Crystal & Space group & Method & Result \\
\hline
rhombohedral InSbO3 & R3m, no. 160 & MACE-MPA-0 (machine-learned potential) & GH 15.28 GPa; Young's modulus (Voigt–Reuss–Hill average) 42.45 GPa; C11 133.5 GPa; C12 83.27 GPa; C13 26.86 GPa; C33 78.05 GPa \\
inverse Heusler AlCoFe2 & - & PET-OMat-S (machine-learned potential) & GH 90.83 GPa; Young's modulus (Voigt–Reuss–Hill average) 234.4 GPa; C11 247.5 GPa; C12 155.6 GPa; C44 143.0 GPa; Poisson's ratio (Voigt–Reuss–Hill average) 0.290 \\
LiPoO2Br & P21/m & PET-MAD-S 1.6 (machine-learned potential) & GH 20.74 GPa; Young's modulus (Voigt–Reuss–Hill average) 53.22 GPa; Poisson's ratio (Voigt–Reuss–Hill average) 0.283; polycrystalline longitudinal sound velocity 3.432 km s⁻¹; polycrystalline transverse sound velocity 1.888 km s⁻¹; Debye temperature ΘD from the average sound velocity 236.0 K \\
cubic SnRa2 & Fm-3m, no. 225 & PET-MAD-S 1.6 (machine-learned potential) & GH 13.38 GPa; Young's modulus (Voigt–Reuss–Hill average) 32.67 GPa; C11 44.59 GPa; C12 7.02 GPa; C44 10.63 GPa; Poisson's ratio (Voigt–Reuss–Hill average) 0.221 \\
monoclinic Ca5As4P4 & C2/m, no. 12 & PET-OMAD-S (machine-learned potential) & GH 35.14 GPa; Young's modulus (Voigt–Reuss–Hill average) 85.22 GPa; Poisson's ratio (Voigt–Reuss–Hill average) 0.212; polycrystalline longitudinal sound velocity 5.285 km s⁻¹; polycrystalline transverse sound velocity 3.193 km s⁻¹; Debye temperature ΘD from the average sound velocity 368.9 K \\
monoclinic TlLa2NaSe3S & Pm, no. 6 & PET-OMat-S (machine-learned potential) & GH 18.21 GPa; Young's modulus (Voigt–Reuss–Hill average) 46.24 GPa; maximum phonon frequency at Γ (simulation cell) 205.4 1/cm; ΔE_mix vs. P2/m NaLa2TlSe4 and P2/m NaLa2TlS4 -1.547 meV/atom; Poisson's ratio (Voigt–Reuss–Hill average) 0.269; polycrystalline longitudinal sound velocity 3.308 km s⁻¹ \\
rhombohedral Zn4MgO5 & R3m, no. 160 & MACE-MPA-0 (machine-learned potential) & GH 43.23 GPa; Young's modulus (Voigt–Reuss–Hill average) 116.5 GPa; C11 202.6 GPa; C12 97.63 GPa; C13 81.87 GPa; C33 214.8 GPa \\
monoclinic Sr4SiGeO8 & Pc, no. 7 & SevenNet-0+D3(BJ) (machine-learned potential) & GH 42.44 GPa; Young's modulus (Voigt–Reuss–Hill average) 109.1 GPa; maximum phonon frequency at Γ (simulation cell) 907.3 1/cm; ΔE_mix vs. P21/c Sr2SiO4 and P21/c Sr2GeO4 4.462 meV/atom; Poisson's ratio (Voigt–Reuss–Hill average) 0.285; polycrystalline longitudinal sound velocity 5.473 km s⁻¹ \\